First-principles data

Cu1 La5 Pb3 (P6_3/mcm, #193)
functional: r2SCAN meta-GGA
net magnetic moment μ: 0.21 Bohr magnetons per atom

Fe1 In2 Se1 Te3 (P1, #1)
functional: r2SCAN+rVV10
net magnetic moment μ: 0.00 Bohr magnetons per atom